Relaxed structures from a DFT study of interstitial H near the interface of amorphous Al2O3 on amorphous SiO2

They can include metastable forms and reference structures, such as a clean host or a free molecule. Learned potentials proposed many of the starting structures, and made any amorphous part.

A periodic cell (Al104HO296Si70, charge -1), relaxed in HSE06:
471
Lattice="11 11 0 -11 11 0 0 0 24.3453" pbc="T T T"
Al 2.479 2.868 0.11
Al -9.131 9.201 0.054
Al -5.609 12.06 0.116
Al 5.384 12.072 0.056
Al 2.466 13.886 0.078
O 0.926 13.04 0.236
O 0.913 2.076 0.312
O 2.995 6.159 0.303
Si -4.02 7.49 0.298
Si 7.05 7.502 0.292
O 3.947 8.936 0.263
O -7.191 9.039 0.265
Si -2.266 5.217 0.415
O 4.104 13.22 0.427
Si -2.18 16.266 0.424
O 2.997 17.148 0.386
O -6.888 13.211 0.468
O 2.164 10.598 0.63
Al -5.064 15.882 0.6
Al 5.848 15.897 0.65
Al -0.509 13.932 0.824
Al -0.54 2.922 0.874
O -8.778 10.81 0.854
Al 0.483 11.409 0.859
Al 0.506 0.512 1.143
O -3.407 15.435 1.148
O -3.489 4.425 1.165
O -5.045 6.605 1.241
O 5.991 6.606 1.192
Al -1.217 7.795 1.177
O -2.975 8.36 1.237
O -1.341 12.453 1.244
Al -1.162 18.833 1.246
O 8.066 8.366 1.26
O -1.289 1.417 1.379
Al 3.679 10.249 1.541
O -1.546 6.077 1.617
O 1.788 8.142 1.568
Al -7.3 10.235 1.647
O 1.724 19.275 1.609
O 2.595 3.596 1.747
O -5.861 11.262 1.732
O 5.106 11.273 1.671
O 2.55 14.526 1.743
O -1.521 17.123 1.662
Al 2.357 6.474 1.877
Al 2.322 17.601 1.903
Al 4.122 13.927 2.144
O -5.609 15.148 2.084
O 5.327 15.153 2.135
Al -6.842 13.95 2.155
O -0.151 3.601 2.447
O -0.143 14.614 2.399
O -0.533 8.529 2.564
O 0.493 10.912 2.59
Al -2.463 12.286 2.574
O -0.541 19.615 2.635
O 7.453 10.847 2.732
Al 8.524 12.237 2.658
O 1.14 5.604 2.799
Al 1.185 9.259 2.848
O -3.493 10.873 2.773
O 1.159 16.622 2.81
Al 5.384 6.83 2.935
Al -3.604 9.131 2.853
Al 7.406 9.108 2.862
O -10.522 11.044 2.858
Al -3.943 4.148 3.006
Al -0.743 5.215 2.959
Al -5.636 6.857 2.984
O -5.207 8.522 2.988
O 5.808 8.489 2.991
O -3.898 13.311 3.029
O 7.065 13.295 2.958
Al -3.905 15.167 2.996
Al -0.708 16.227 2.972
Al 1.175 20.387 2.977
Al 1.525 3.776 3.135
O 3.01 9.977 3.128
Al 1.494 14.763 3.133
O 3.623 6.572 3.187
O -7.964 9.948 3.232
Al 5.912 11.899 3.207
O 3.598 17.622 3.225
Al -5.07 11.911 3.259
O -6.586 13.036 3.635
O 4.377 12.994 3.612
O -2.32 4.431 3.711
O -2.282 15.464 3.678
O 1.634 2.131 3.938
O 1.6 13.076 3.909
O -4.695 16.645 3.931
O -4.679 5.663 3.95
Al 0.281 11.95 3.998
O -1.448 12.399 4.014
O -2.632 8.399 4.097
O 8.377 8.396 4.114
O 9.353 12.278 4.178
Al 0.158 1.229 4.323
O -0.861 6.274 4.321
Al -0.827 8.006 4.312
O -0.817 17.292 4.343
O 2.743 4.179 4.397
O 2.73 15.148 4.377
Al -0.815 19.026 4.358
O 0.954 8.584 4.471
Al 3.835 10.369 4.63
O 5.538 10.874 4.638
O 0.949 19.601 4.55
Al -7.14 10.341 4.72
O -5.448 10.881 4.682
Al 3.049 5.84 4.764
Al 3.015 16.821 4.765
Al -7.873 13.408 4.978
Al 3.1 13.406 4.962
Al -1.886 16.204 5.342
Al -1.922 5.174 5.358
O -0.269 2.776 5.544
O 0.236 10.927 5.488
Al -1.642 13.371 5.479
O -0.174 14.294 5.456
O -7.426 8.837 5.631
O 3.548 8.876 5.555
O -10.794 10.938 5.632
O -8.03 11.579 5.619
O 2.964 11.588 5.575
Al -2.035 2.139 5.707
O 4.391 5.766 5.836
Al -4.79 5.952 5.788
Al -3.102 8.232 5.825
Al 7.892 8.204 5.82
O 4.391 16.742 5.803
Al -4.808 16.973 5.769
Al 1.864 8.383 5.928
O -3.033 17.388 5.999
Al 1.886 19.36 5.973
O -2.973 6.41 6.076
O 1.98 6.641 6.057
O -3.018 10.05 6.111
Al 6.594 11.046 6.119
O 7.09 12.709 6.094
O -2.668 14.67 6.059
O 1.97 17.619 6.096
O -4.888 7.738 6.167
O 6.101 7.777 6.17
O -1.144 8.352 6.151
O 8.008 9.993 6.15
Al -4.489 11.044 6.23
O -1.163 19.312 6.224
O -2.575 3.732 6.271
Al -1.3 10.424 6.461
O -0.616 5.388 6.628
Al 9.726 10.35 6.598
Al 1.597 11.189 6.598
O -4.43 12.686 6.589
Al -9.382 11.149 6.657
O -7.491 14 6.666
O 3.49 14.007 6.651
O -0.728 16.484 6.727
Al 4.737 8.644 6.818
O -1.537 12.222 6.784
Al -6.263 8.532 6.907
Al -0.094 3.751 6.975
Al -0.05 14.934 7.049
O -4.941 15.616 7.024
O 6.059 15.594 7.022
O 9.392 12.095 7.06
O 5.605 10.13 7.208
Al -3.93 14.195 7.158
Al 4.288 15.591 7.249
Al 4.298 4.566 7.262
O 1.704 9.539 7.327
O -5.385 10.003 7.264
Al 7.035 14.119 7.275
O -9.261 9.498 7.378
Al -1.178 6.841 7.543
O 1.491 4.178 7.601
Al -1.18 17.912 7.634
Al 1.759 5.896 7.71
O 1.257 12.482 7.711
O 1.519 15.265 7.678
O 1.313 1.408 7.81
Al 1.824 16.975 7.811
O -0.861 10.469 8.194
H 5.794 13.32 8.216
Al 2.486 2.816 8.27
O 3.432 5.825 8.317
O 10.244 10.335 8.318
Al 2.493 13.86 8.262
O 3.519 16.959 8.285
O 0.461 6.949 8.39
O -2.239 8.122 8.445
O 4.022 8.78 8.449
Al -0.495 12.31 8.352
O -0.898 14.105 8.388
Al -0.453 1.242 8.459
O -0.77 3.057 8.462
O -6.969 8.763 8.55
O 0.457 17.961 8.466
O -2.243 19.098 8.545
O -2.306 16.675 8.737
O -2.096 5.739 8.771
O -3.454 3.454 9.014
Al -8.546 9.377 9.042
Al 2.45 9.386 8.985
Al -5.273 9.586 9.009
Al 5.732 9.612 8.953
O -3.681 14.296 8.957
O -6.789 14.594 8.974
O 4.068 14.72 8.982
Al -2.059 9.688 9.215
Al 8.954 9.67 9.302
O -3.669 10.375 9.333
O 7.34 10.375 9.305
Al -2.056 15.036 9.346
Al -1.868 4.08 9.377
Al -3.195 6.98 9.379
Al -3.274 17.972 9.394
O -4.736 7.877 9.592
O 6.211 7.902 9.58
Al 5.833 14.54 9.609
O -5.934 11.096 9.728
O 5.047 11.068 9.697
Al -5.216 14.632 9.838
O 1.879 13.714 9.941
O 1.894 2.725 9.974
O -8.559 10.844 10.006
O 2.421 10.852 9.951
Al 3.633 5.304 10.117
Al 3.73 16.29 10.067
O 1.692 5.433 10.209
Al 0.656 6.871 10.172
O -0.181 12.016 10.186
O 1.757 16.434 10.176
Al 0.694 17.858 10.241
O -0.159 0.967 10.277
O 1.882 8.201 10.25
O 5.619 16.21 10.291
O 1.917 19.182 10.305
O -5.435 16.274 10.372
Al -4.336 11.624 10.525
Al 6.657 11.646 10.472
O -1.485 9.849 10.831
Al 1.574 12.223 10.811
O -1.049 4.154 10.94
O 9.472 9.83 10.934
Al -9.408 12.228 10.856
O -2.717 12.202 10.943
O 8.287 12.185 10.934
O -1.274 15.129 10.895
O 5.933 13.39 11.007
O -3.193 6.69 11.107
O 3.965 6.856 11.066
Al -6.974 10.805 11.118
Al 4.024 10.805 11.092
O -5.092 13.394 11.112
O -3.241 17.704 11.12
O 4.031 17.815 11.084
Al -5.117 6.871 11.16
Al 5.815 6.954 11.16
O -0.675 7.25 11.166
Si -1.358 11.392 11.21
O -0.689 18.218 11.163
Al 1.42 3.953 11.294
Si 9.625 11.378 11.28
Al 1.54 14.944 11.28
Si 2.9 7.965 11.577
Si 2.975 18.933 11.596
O 3.271 4.142 11.69
O 3.328 15.121 11.669
O 3.651 9.304 11.848
O -7.276 9.277 11.855
O 5.794 10.91 11.907
O -5.206 10.912 11.952
O -3.326 3.938 12.147
Si -1.94 7.053 12.128
O -7.914 11.95 12.096
O 3.092 11.961 12.055
Si -1.959 18.036 12.119
O 0.932 2.328 12.243
O 0.949 13.342 12.202
O -3.435 14.965 12.286
Si -1.766 4.277 12.396
Si -1.852 15.261 12.395
Si 6.473 13.959 12.481
Si -4.589 13.937 12.614
O 0.929 15.927 12.621
O 0.898 4.913 12.688
O 1.984 7.354 12.735
O -4.972 7.675 12.746
O 5.978 7.795 12.689
O -0.815 11.601 12.72
O 10.133 11.614 12.796
O 2.04 18.341 12.753
O -1.732 5.744 13.046
O -1.739 16.727 13.037
O -2.436 8.214 13.136
O -2.441 19.204 13.119
O 5.371 14.882 13.234
Si 3.764 15.015 13.238
Si 3.675 4.016 13.273
Si -0.212 12.991 13.308
O -5.723 14.838 13.328
Si -0.227 1.994 13.36
O 6.851 12.694 13.434
O -1.274 14.17 13.404
O -1.262 3.197 13.456
Si -4.925 11.218 13.512
Si 6.107 11.242 13.455
O -4.167 12.665 13.527
Si 1.655 5.985 13.573
Si 1.699 16.955 13.557
Si 7.048 8.397 13.716
Si -7.765 12.096 13.725
Si 3.277 12.098 13.682
Si -3.944 8.356 13.771
O 3.087 5.315 14.049
O -7.898 13.679 14.021
O 3.195 13.681 13.989
O 3.134 16.289 14.022
O -4.141 9.962 14.1
O 6.907 10.001 14.064
O -6.356 11.479 14.212
O 4.679 11.472 14.172
O 2.162 11.223 14.442
O -8.871 11.203 14.477
O 0.727 6.47 14.783
O 0.176 12.75 14.849
O 0.774 17.403 14.785
O 0.163 1.749 14.901
O 6.925 7.637 15.14
O -4.017 7.7 15.255
Si -9.954 11.609 15.607
Si 1.103 11.66 15.58
O 0.278 10.411 16.137
O 0.194 21.35 16.093
Si 0.043 6.522 16.219
Si 0.055 17.495 16.202
O -1.165 5.453 16.412
O -1.114 16.392 16.414
O -0.537 8.002 16.524
O -0.601 18.954 16.452
Si 6.857 7.767 16.734
O 1.897 12.353 16.784
Si -4.131 7.82 16.855
O -9.206 12.216 16.879
O 7.109 9.358 17.084
Si -0.318 20.333 17.234
O 1.197 6.199 17.285
O 5.44 7.196 17.26
O -5.588 7.304 17.335
O -3.843 9.389 17.306
Si -0.217 9.386 17.279
O 1.178 17.252 17.321
O -3.151 17.692 17.418
O -3.191 6.689 17.53
O 8.123 12.156 17.542
O -2.785 12.156 17.559
O 1.712 3.653 17.739
Si -2.135 5.494 17.715
Si -2.129 16.484 17.678
O 1.696 14.716 17.834
O -2.785 3.982 17.908
O 3.235 8.204 17.898
Si 7.905 10.528 17.914
O -2.784 14.984 17.851
O -7.797 8.327 17.969
O 9.399 9.942 17.988
O -1.486 9.967 18.066
Si -2.97 10.566 18.061
Si 1.905 2.127 18.179
Si 1.907 13.164 18.156
Si 1.905 5.162 18.268
O 3.47 5.58 18.277
Si 4.255 7.009 18.303
Si 1.868 16.236 18.343
Si -6.786 7.118 18.37
O 0.863 9.175 18.447
O 3.426 16.684 18.35
O 0.727 20.086 18.427
Si -2.943 13.505 18.516
Si 8.095 13.48 18.55
O -7.627 12.922 18.825
O 3.334 12.968 18.895
O -1.219 6.029 18.951
Si -8.805 8.992 19.036
Si 2.346 8.984 18.985
O -1.295 17.014 18.97
O 0.802 12.498 19.168
O -4.426 13.271 19.153
O 0.857 1.6 19.322
O 3.017 10.407 19.269
O 7.06 10.611 19.292
O -8.33 10.464 19.424
O 6.72 13.24 19.404
O -3.624 10.776 19.54
O -1.733 2.404 19.686
O 1.158 5.218 19.712
O -1.899 13.464 19.781
O 1.085 16.307 19.77
O 4.729 7.179 19.859
O -6.321 7.274 19.926
Si -7.574 11.767 19.959
Si 3.428 11.776 19.987
Si -4.586 11.96 20.11
Si -0.295 5.718 20.242
O -6.066 11.375 20.201
Si 6.463 11.827 20.175
O 2.368 8.083 20.33
Si -0.388 16.763 20.286
O 2.26 19.048 20.349
O 4.913 11.676 20.515
Si 0.815 12.331 20.797
Si 0.96 1.386 20.94
O -1.216 4.667 21.028
Si -1.364 3.097 21.115
Si 3.686 7.492 21.073
Si -7.396 7.555 21.123
O -1.287 15.703 21.107
O 2.375 12.088 21.197
O -8.435 12.32 21.246
Si -1.34 14.118 21.168
O -0.011 6.825 21.348
O -0.181 17.938 21.348
O -0.103 11.168 21.411
O 0.201 13.681 21.407
O 0.088 2.565 21.604
O -10.674 11.065 21.619
O 7.169 11.691 21.596
O -4.291 12.426 21.599
O 3.37 6.221 21.987
O 4.331 8.667 21.979
O -6.793 8.772 21.991
O 3.338 17.281 22.046
O -1.128 8.946 22.072
O -2.532 2.834 22.192
O -1.129 20.096 22.282
O -2.225 13.672 22.436
Si -0.035 7.854 22.57
Si -0.968 10.453 22.588
Si -0.067 18.893 22.625
Si 10.351 10.53 22.798
O -2.423 11.099 22.798
Si -3.247 12.479 22.804
Si 7.896 12.453 22.794
O 1.45 8.425 22.864
O 1.429 19.44 22.916
O 2.539 4.014 23.201
O 9.165 11.532 23.158
O 2.505 15.063 23.204
Si 3.466 5.32 23.334
Si 4.945 9.254 23.318
O -5.892 10.838 23.309
O 5.038 10.826 23.292
Si -6.155 9.282 23.351
Si 3.431 16.366 23.38
O -5.975 15.883 23.531
O -4.794 8.43 23.642
O 6.345 8.492 23.625
O 4.987 15.898 23.554
O -3.133 6.323 23.901
O -3.083 17.331 23.892
O -0.56 7.347 24.011
O -0.261 10.382 24.036
O 6.939 12.716 24.053
O -0.569 18.344 24.058
O -1.232 4.154 24.222
O -4.053 12.748 24.17
O -1.109 15.253 24.222
Al 2.121 8.898 24.339
O 0.072 21.267 24.264
